Sc2AsTe (P63/mmc) (-3% isotropic strain within the (0001) plane) was studied in r²SCAN, where its computed band gap equals 0.00 eV.
Sr4SnP (P4/mmm) was studied in MS1, where its computed band gap equals 0.00 eV.
Ag4S3O3 (P1) (+2% biaxial strain in the (100) plane) was studied in r2SCANh (remark: doubtful), where its computed band gap equals 0.72 eV.
Within HSE06, α-MgH2 (under 3 GPa) is found to have a computed band gap of 4.97 eV.
NaLiCdO2 (C2/m) (+1.5% biaxial strain in the (001) plane) was studied in evGW0@r2SCAN, where its computed band gap equals 2.72 eV.
Within evGW0@r2SCAN, Na2SrBiF (P4/mmm) is found to have a computed band gap of 1.42 eV.
Ag2CdGeSe2Te2 (Fmm2) (using the Ag2CdSiSe2Te2 cell parameters) was studied in HSE06, where its computed band gap equals 0.49 eV.
Within PBEsol+D3, CaSnSeO6 (P312) is found to have a computed band gap of 1.67 eV.
Within optB88-vdW, BaRuGa3 (I4mm) is found to have a computed band gap of 0.00 eV.
Within HISS, ordered GeS0.75Se0.75Te0.5 (P3m1) is found to have a computed band gap of 0.00 eV.
TiTa3 (Immm) (at 8 GPa) was studied in PBEsol, where its computed band gap equals 0.00 eV.
Within HSE06, RuAl7 (P2/m) is found to have a computed band gap of 0.00 eV.